BeCd3Se4 (P-43m, no. 215) was studied in r²SCAN+rVV10 with HSE06 band edges, where its p type limit above valence band equals -0.16 eV and its n type limit below conduction band equals -0.29 eV. CdYCsSe3 (Cmcm, no. 63) was studied in r²SCAN+rVV10 with HSE06 band edges, where its p type limit above valence band equals 0.04 eV and its n type limit below conduction band equals 0.76 eV. Within r²SCAN+rVV10 with HSE06 band edges, SiSe2 (I4/mcm, no. 140) is found to have a p type limit above valence band of -1.07 eV. ordered CaZr0.5Ti0.5SiO5 (P-1, no. 2) was studied in r²SCAN with HSE06 band edges (remark: only lower bounds), where its p type limit above valence band equals 1.71 eV and its n type limit below conduction band equals 0.04 eV. GaInBa2O5 (Imma, no. 74) was studied in r²SCAN with HSE06 band edges, where its p type limit above valence band equals 0.30 eV and its n type limit below conduction band equals 0.02 eV. spurrite (Ca5Si2O11C) was studied in r²SCAN with HSE06 band edges (remark: only lower bounds), where its p type limit above valence band equals 1.21 eV. Within r²SCAN+rVV10 with HSE06 band edges, TeOF2 (P2_1, no. 4) is found to have a p type limit above valence band of 2.19 eV and a n type limit below conduction band of 2.04 eV. Within r²SCAN+rVV10 with HSE06 band edges, ordered Cd0.5Zn0.5Te (P-4m2, no. 115) is found to have a p type limit above valence band of -0.45 eV and a n type limit below conduction band of 0.07 eV. Within r²SCAN with HSE06 band edges, Al3Fe (P4_2/mnm, no. 136) is found to have a p type limit above valence band of -0.32 eV and a n type limit below conduction band of -0.69 eV. BaGaAlTe4 (P4/nbm) was studied in r²SCAN+rVV10 with HSE06 band edges, where its p type limit above valence band equals 0.11 eV and its n type limit below conduction band equals -0.38 eV. Within r²SCAN+rVV10 with HSE06 band edges, CdCu2GeTe3S (Cm, no. 8) is found to have a p type limit above valence band of -0.14 eV and a n type limit below conduction band of 0.30 eV. ordered Ga0.25Al0.75N (Pm, no. 6) was studied in r²SCAN with HSE06 band edges, where its p type limit above valence band equals 0.23 eV and its n type limit below conduction band equals -0.07 eV.